According to DFT-PBEsol, trigonal Zr₂ScN₃ [P3̄m1, no. 164] has a lowest optical-branch frequency at the BZ center (negative for an imaginary mode) of 150.6 cm-1.
At the MACE-MPA-0 (machine-learned potential) level, Sr3InO [P63/mmc] shows a lowest optical-branch frequency at the BZ center (negative for an imaginary mode) of 13.29 cm-1.
At the PET-OMat-S (machine-learned potential) level, SrRhCoSi2 [I-4m2] shows a lowest optical-branch frequency at the BZ center (negative for an imaginary mode) of 139.7 cm-1.
At the DFT-PBEsol level, tetragonal HgCuAgSiS₄ [I4̄, no. 82] shows a lowest optical-branch frequency at the BZ center (negative for an imaginary mode) of 32.79 cm-1.
According to DFT-PBEsol, tetragonal AlGaPd [I4mm, no. 107] has a lowest optical-branch frequency at the BZ center (negative for an imaginary mode) of 132.4 cm-1.
According to SevenNet-l3i5 (machine-learned potential), tetragonal NiIrSrSb₂ [P4/nmm, no. 129] has a lowest optical-branch frequency at the BZ center (negative for an imaginary mode) of -35.46 cm-1.
According to PET-OMat-S (machine-learned potential), tetragonal Al₅Ir₄Nb [P4/mmm, no. 123] has a lowest optical-branch frequency at the BZ center (negative for an imaginary mode) of 58.62 cm-1.
At the SevenNet-0+D3(BJ) (machine-learned potential) level, monoclinic ordered In₀.₇₅Ga₀.₂₅Se₀.₅S₀.₅ [Pm, no. 6] shows a lowest optical-branch frequency at the BZ center (negative for an imaginary mode) of 33.00 cm-1.
According to PET-OMat-S (machine-learned potential), tetragonal AgScAs₂ [P4/nmm, no. 129] has a lowest optical-branch frequency at the BZ center (negative for an imaginary mode) of 43.95 cm-1.
According to MACE-MPA-0 (machine-learned potential), rhombohedral Ti₂Hf₂C₃N [R3̄m, no. 166] has a lowest optical-branch frequency at the BZ center (negative for an imaginary mode) of 111.1 cm-1.
According to DFT-PBEsol, Cs2AgBiCl6 [I4/m] has a lowest optical-branch frequency at the BZ center (negative for an imaginary mode) of 15.36 cm-1.
At the DFT-PBEsol level, Cs2SnHg2Te4 [C2/m] shows a lowest optical-branch frequency at the BZ center (negative for an imaginary mode) of 28.58 cm-1.
At the SevenNet-l3i5 (machine-learned potential) level, AgCuAl4 [P3m1] shows a lowest optical-branch frequency at the BZ center (negative for an imaginary mode) of 52.59 cm-1.
According to DFT-PBEsol, hexagonal ordered TaW₀.₅Mo₀.₅P₂ [P6̄m2, no. 187] has a lowest optical-branch frequency at the BZ center (negative for an imaginary mode) of 102.8 cm-1.
According to PET-OMAD-S (machine-learned potential), tetragonal TiZr₂Si₂ [P4/mbm, no. 127] has a lowest optical-branch frequency at the BZ center (negative for an imaginary mode) of 101.5 cm-1.
At the PET-OMat-S (machine-learned potential) level, hexagonal Sn₂Rh₄YCa [P6̄m2, no. 187] shows a lowest optical-branch frequency at the BZ center (negative for an imaginary mode) of 54.61 cm-1.